V_O near the SiO2/Si0.75Ge0.25(001) interface, Si0.75Ge0.25 strained to Si, 2.7 Å from interface 1 in a-SiO2, coordinated by 2 Si by HSE06 (remark: one site in one model; one charge is only metastable; not converged with the cell's size; this method missed its lab check) -> thermodynamic transition level ε(+2/0) relative to the valence band maximum of amorphous SiO2 2.13 eV, (+2/0) charge transition level below the CBM of amorphous SiO2 5.34 eV